When NaCaSb [F-43m] is calculated with DFT-r2SCAN, the atomic volume is 33.3 Å3/atom.